First-principles data

[r²SCAN+rVV10] rhombohedral potassium iodate (space group R3m): ΔH_f = -1.04 eV atom⁻¹ [experimental value: KIO3 (P1): formation enthalpy -501.4 kJ/mol (298 K)]
[r²SCANh] scheelite-type calcium molybdate (space group I41/a): a-axis lattice constant = 5.215 angstrom, unit-cell parameter c = 11.366 angstrom [experimental value: a = 5.226, c = 11.43 Å (scheelite, 298 K, X-ray diffraction)]